Calculated properties

Al2InN3 (P-3m1) (on the lattice of Sc2InN3) was studied in DFT (PBEsol), where its ⟨d<sub>NN</sub>⟩ equals 2.230 Å and its ⟨d<sub>NN</sub>⟩ (Al site, 6-fold coordination) equals 2.208 Å.
Within r2SCAN meta-GGA, Ge<sub>3</sub>Si (P-4m2) (+3% biaxial strain in the (001) plane, other dimensions held) is found to have a ⟨d<sub>NN</sub>⟩ of 2.469 Å, a shortest Ge–neighbor distance in the first coordination shell of 2.459 Å and a longest center-to-vertex distance in the Ge coordination polyhedron of 2.497 Å.
NiTiGe (F-43m) (on the lattice of TiPtGe) was studied in DFT (PBEsol), where its ⟨d<sub>NN</sub>⟩ equals 2.563 Å and its ⟨d<sub>NN</sub>⟩ (Ni site, 8-fold coordination) equals 2.563 Å.
Within DFT (PBEsol), Al<sub>2</sub>InAs<sub>2</sub>Sb (I-4m2) (on the lattice of GaAl2As2Sb) is found to have a ⟨d<sub>NN</sub>⟩ of 2.483 Å and a ⟨d<sub>NN</sub>⟩ (In site, 4-fold coordination) of 2.575 Å.
Within DFT (PBEsol), CsBr (Fm-3m) (on the lattice of CsI) is found to have a ⟨d<sub>NN</sub>⟩ of 3.823 Å and a ⟨d<sub>NN</sub>⟩ (Br site, 6-fold coordination) of 3.823 Å.
cubic rhenium trioxide (Pm-3m) (+2.4% biaxial strain in the (001) plane, other dimensions held) was studied in DFT (PBEsol), where its ⟨d<sub>NN</sub>⟩ equals 1.896 Å, its shortest Re–neighbor distance in the first coordination shell equals 1.873 Å and its longest center-to-vertex distance in the Re coordination polyhedron equals 1.918 Å.
Within DFT (PBEsol), lead telluride (PbTe) (Fm-3m) (on the lattice of BaTe) is found to have a ⟨d<sub>NN</sub>⟩ of 3.471 Å and a ⟨d<sub>NN</sub>⟩ (Pb site, 6-fold coordination) of 3.471 Å.
LiPGeO4 (I-4) (on the lattice of LiBGeO4) was studied in DFT (PBEsol), where its ⟨d<sub>NN</sub>⟩ equals 1.634 Å and its ⟨d<sub>NN</sub>⟩ (P site, 4-fold coordination) equals 1.528 Å.
nickel carbide (Ni<sub>3</sub>C) (P6<sub>3</sub>22) (on the lattice of Ni3N) was studied in DFT (PBEsol), where its ⟨d<sub>NN</sub>⟩ equals 1.867 Å and its ⟨d<sub>NN</sub>⟩ (C site, 6-fold coordination) equals 1.867 Å.
Al<sub>2</sub>Sr (Fd-3m) (on the lattice of LaAl2) was studied in DFT (PBEsol), where its ⟨d<sub>NN</sub>⟩ equals 3.014 Å and its ⟨d<sub>NN</sub>⟩ (Sr site, 16-fold coordination) equals 3.379 Å.
CuK<sub>2</sub>Br<sub>4</sub> (P4/mmm) (on the lattice of K2PdBr4) was studied in DFT (PBEsol), where its ⟨d<sub>NN</sub>⟩ equals 2.685 Å and its ⟨d<sub>NN</sub>⟩ (Cu site, 4-fold coordination) equals 2.409 Å.
MoTiN<sub>2</sub> (Imm2) (-2.4% biaxial strain in the (001) plane, other dimensions held) was studied in r2SCAN meta-GGA, where its ⟨d<sub>NN</sub>⟩ equals 2.111 Å, its shortest Ti–neighbor distance in the first coordination shell equals 2.097 Å and its longest center-to-vertex distance in the Ti coordination polyhedron equals 2.141 Å.
GaBP<sub>2</sub> (R3m) (+3% biaxial strain in the (0001) plane, other dimensions held) was studied in PBE+D3(BJ), where its ⟨d<sub>NN</sub>⟩ equals 2.096 Å, its shortest B–neighbor distance in the first coordination shell equals 1.962 Å and its longest center-to-vertex distance in the B coordination polyhedron equals 2.172 Å.
ZnPd (P4/mmm) (on the lattice of NiZn) was studied in DFT (PBEsol), where its ⟨d<sub>NN</sub>⟩ equals 2.483 Å and its ⟨d<sub>NN</sub>⟩ (Pd site, 12-fold coordination) equals 2.545 Å.
CuBa<sub>2</sub>O<sub>2</sub>Br (R-3m) (on the lattice of Ba2CuO2Cl) was studied in DFT (PBEsol), where its ⟨d<sub>NN</sub>⟩ equals 2.288 Å and its ⟨d<sub>NN</sub>⟩ (Br site, 6-fold coordination) equals 3.333 Å.
Within DFT (PBEsol), Ga<sub>2</sub>PSb (R-3m) (on the lattice of In2PSb) is found to have a ⟨d<sub>NN</sub>⟩ of 2.778 Å and a ⟨d<sub>NN</sub>⟩ (Ga site, 6-fold coordination) of 2.899 Å.
cubic boron phosphide (+2.4% uniaxial strain along [001], other dimensions held) was studied in DFT (PBEsol), where its ⟨d<sub>NN</sub>⟩ equals 1.973 Å, its shortest P–neighbor distance in the first coordination shell equals 1.973 Å and its longest center-to-vertex distance in the P coordination polyhedron equals 1.973 Å.
HfSiC<sub>2</sub> (P3m1) (-2.4% uniaxial strain along [1-100], other dimensions held) was studied in DFT (PBEsol), where its ⟨d<sub>NN</sub>⟩ equals 1.927 Å, its shortest Si–neighbor distance in the first coordination shell equals 1.841 Å and its longest center-to-vertex distance in the Si coordination polyhedron equals 1.992 Å.
Within DFT (PBEsol), CdLiN (F-43m) (on the lattice of LiZnN) is found to have a ⟨d<sub>NN</sub>⟩ of 2.100 Å and a ⟨d<sub>NN</sub>⟩ (Cd site, 4-fold coordination) of 2.100 Å.
KBr (Fm-3m) (on the lattice of KI) was studied in DFT (PBEsol), where its ⟨d<sub>NN</sub>⟩ equals 3.507 Å and its ⟨d<sub>NN</sub>⟩ (Br site, 6-fold coordination) equals 3.507 Å.
Within DFT (PBEsol), GaSc<sub>2</sub>N<sub>3</sub> (I4/mmm) (-4.5% uniaxial strain along [001], other dimensions held) is found to have a ⟨d<sub>NN</sub>⟩ of 2.053 Å, a shortest Sc–neighbor distance in the first coordination shell of 2.057 Å and a longest center-to-vertex distance in the Sc coordination polyhedron of 2.207 Å.
MoTaN<sub>2</sub> (P-6m2) (on the lattice of VMoN2) was studied in r2SCAN meta-GGA, where its ⟨d<sub>NN</sub>⟩ equals 2.111 Å and its ⟨d<sub>NN</sub>⟩ (Ta site, 6-fold coordination) equals 2.130 Å.
Zn<sub>2</sub>PbS<sub>2</sub>Se (I-4m2) (on the lattice of CdZn2S2Se) was studied in DFT (PBEsol), where its ⟨d<sub>NN</sub>⟩ equals 2.353 Å and its ⟨d<sub>NN</sub>⟩ (Pb site, 4-fold coordination) equals 2.705 Å.
cadmium chloride (CdCl<sub>2</sub>) (R-3m) (+2.4% uniaxial strain along [11-20], other dimensions held) was studied in PBE+D3(BJ), where its ⟨d<sub>NN</sub>⟩ equals 2.647 Å, its shortest Cd–neighbor distance in the first coordination shell equals 2.647 Å and its longest center-to-vertex distance in the Cd coordination polyhedron equals 2.676 Å.
Within DFT (PBEsol), K (Im-3m) (-2.4% biaxial strain in the (110) plane, other dimensions held) is found to have a ⟨d<sub>NN</sub>⟩ of 4.410 Å, a shortest K–neighbor distance in the first coordination shell of 4.410 Å and a longest center-to-vertex distance in the K coordination polyhedron of 4.482 Å.
zinc-blende ZnSe (F-43m) (+2.4% biaxial strain in the (001) plane, other dimensions held) was studied in DFT (PBEsol), where its ⟨d<sub>NN</sub>⟩ equals 2.481 Å, its shortest Se–neighbor distance in the first coordination shell equals 2.481 Å and its longest center-to-vertex distance in the Se coordination polyhedron equals 2.481 Å.
Within DFT (PBEsol), lithium zirconium nitride (Li<sub>2</sub>ZrN<sub>2</sub>) (P-3m1) (+1.6% biaxial strain in the (0001) plane, other dimensions held) is found to have a ⟨d<sub>NN</sub>⟩ of 2.133 Å, a shortest N–neighbor distance in the first coordination shell of 2.103 Å and a longest center-to-vertex distance in the N coordination polyhedron of 2.254 Å.
lanthanum vanadate (LaVO<sub>4</sub>) (I4<sub>1</sub>/amd) (on the lattice of LuVO4) was studied in DFT (PBEsol), where its ⟨d<sub>NN</sub>⟩ equals 1.770 Å and its ⟨d<sub>NN</sub>⟩ (La site, 8-fold coordination) equals 2.342 Å.
Within DFT (PBEsol), CsCl-type RuSc (+1% biaxial strain in the (001) plane, other dimensions held) is found to have a ⟨d<sub>NN</sub>⟩ of 2.761 Å, a shortest Sc–neighbor distance in the first coordination shell of 2.761 Å and a longest center-to-vertex distance in the Sc coordination polyhedron of 2.761 Å.
Na2O (Fm-3m) (-3% uniaxial strain along [001], other dimensions held) was studied in DFT (PBEsol), where its ⟨d<sub>NN</sub>⟩ equals 2.375 Å, its shortest Na–neighbor distance in the first coordination shell equals 2.375 Å and its longest center-to-vertex distance in the Na coordination polyhedron equals 2.375 Å.
Pd<sub>3</sub>Mg (Pm-3m) (on the lattice of LaPd3) was studied in DFT (PBEsol), where its ⟨d<sub>NN</sub>⟩ equals 2.935 Å and its ⟨d<sub>NN</sub>⟩ (Mg site, 12-fold coordination) equals 2.935 Å.
Within DFT (PBEsol), Sn<sub>3</sub>Se<sub>2</sub>Te (P-3m1) (on the lattice of Pb3Se2Te) is found to have a ⟨d<sub>NN</sub>⟩ of 3.085 Å and a ⟨d<sub>NN</sub>⟩ (Sn site, 6-fold coordination) of 3.109 Å.